DFT results

Experimentally, HfC (phase not stated) has a mean surface energy of 1.825 J/m² (1773 K, multiphase equilibrium). Calculations on the (110) surface of zinc-blende HfC (space group F-43m) (3.6 Å film) with DFT-PBE yield a surface energy σ of 1.91 J/m^2.
Calculations on a (010)-oriented W₃Mo surface (space group Cmmm, No. 65) (9.0 Å thin film) with EAM (force field) yield a surface energy σ of 2.47 J/m^2.